| formula | symmetry | functional | magnetic moment [Bohr magnetons per atom] |
|---|---|---|---|
| Cr-Ni-Rh compound Cr5NiRh6 | Immm | r²SCAN | 0.00 |
| BiIn2RuO8 | Cmmm | r²SCAN | 0.00 |
| tetragonal CoBa2Si2O7 | - | r²SCAN+U | 0.00 |
| sodium mercury neptunium bromide NaHgNpBr6 | P312 | r²SCAN+U | 0.00 |
| Fe-Ir-Pt compound FeIrPt6 | I4/mmm | r²SCAN | 0.00 |
| Mn2P3O10 | P-1 | r²SCAN+U | 0.60 |
| Ba2F5 | Ibam | r²SCAN | 0.14 |
| molybdenum sesquisulfide | P21/m | r²SCAN | 0.03 |